Computed values

SrPdIrO6 (P-31c) by r²SCAN → centroid of the Sr-projected phonon DOS 125 cm-1, centroid of the Pd-projected phonon DOS 257 cm-1, centroid of the Ir-projected phonon DOS 194 cm-1, centroid of the O-projected phonon DOS 452 cm-1